First-principles data

Within r²SCAN+rVV10, Pt₃Sn(111)/CaCO₃(101̄4) (remark: this method failed a lab check: a work of adhesion's change between two substrates) is found to have a work of separation of 0.69 J m⁻², an adhesion work (no more than twice the surface energy of the metal) of 0.69 J m⁻² and a Young contact angle θY of 126 deg.
a Mg contact to InP(001) was studied in r²SCAN with HSE06 band edges (remark: this method failed a lab check: a barrier's change between two contacts on one III–V crystal; this method failed a lab check: a barrier's change between two nitrides or other such compounds on Si or Ge), where its electron injection barrier equals -0.01 eV and its hole injection barrier equals 1.34 eV.
a TiIr₃ contact to CdSe(0001̄) was studied in r2SCAN, where its interfacial energy γ equals 0.57 J m⁻².
a tetragonal MoB(001)/tetragonal MgF₂(100) stack was studied in r²SCAN+rVV10, where its shortest distance across the interface equals 2.22 Å and its dipole-induced potential shift at the interface equals -0.17 eV.